DFT results

Compound & Space group & Theory & E$_{form}$ [eV per atom] \\
\hline
HfPtSi & F-43m & rVV10 & -0.90 \\